First-principles data

antipolar Pbca ZrO<sub>2</sub> (011) slab in vacuum (8 cation layers), 10.1 x 5.3 x 5.1 Å reference cell for hkl, uncovered surfaces | r²SCAN+rVV10 (remark: this method missed its lab check) | interlayer relaxation between cation layers 1 and 2 relative to the bulk (numbered from the surface, averaged over both faces) -10.1 % | interlayer relaxation between cation layers 2 and 3 relative to the bulk (numbered from the surface, averaged over both faces) 3.1 % | interlayer relaxation between cation layers 3 and 4 relative to the bulk (numbered from the surface, averaged over both faces) -0.5 % | interlayer relaxation between cation layers 4 and 5 relative to the bulk (numbered from the surface, averaged over both faces) 0.3 %
a free-standing (001) film of 3 cation layers cut from polar orthorhombic (Pca21) Hf0.5Zr0.5O2, polar axis c, Hf and Zr in alternate planes, 1×2 cell, with 1 × (O²⁻ added on the positive face and O²⁻ taken off on the negative face) per 53 Å² cell, faces named by its polarization as cut | r²SCAN+rVV10 (remark: not checked against measurements; the film left that phase as it relaxed, and what it became depends on the search) | percent change in the distance between cation planes 1 and 2 with respect to the bulk (counting from the positively polarized surface) 2.6 % | percent change in the distance between cation planes 2 and 3 with respect to the bulk (counting from the positively polarized surface) 6.8 %
a free-standing (100) film of 6 cation layers cut from monoclinic (P21/c) HfO2, with 2 × (O replaced by NH) on each face per 27 Å² cell | r²SCAN+rVV10 (remark: not checked against measurements) | interlayer relaxation between cation layers 1 and 2 relative to the bulk (numbered from the surface, averaged over both faces) -5.8 % | interlayer relaxation between cation layers 2 and 3 relative to the bulk (numbered from the surface, averaged over both faces) -0.4 % | interlayer relaxation between cation layers 3 and 4 relative to the bulk (numbered from the surface, averaged over both faces) -0.2 %